{"compound": "Ti2Au3Zn", "space_group": "P-3m1", "method": "DFT-r2SCAN", "average Bader volume per Ti atom [Å³]": 10.6, "average Bader volume per Au atom [Å³]": 22.1, "average Bader volume per Zn atom [Å³]": 11.9}
{"compound": "K3Cd2PdF9", "space_group": "P-3m1", "method": "DFT-r2SCAN", "average Bader volume per K atom [Å³]": 21.0, "average Bader volume per Cd atom [Å³]": 13.6, "average Bader volume per Pd atom [Å³]": 14.3, "average Bader volume per F atom [Å³]": 15.9}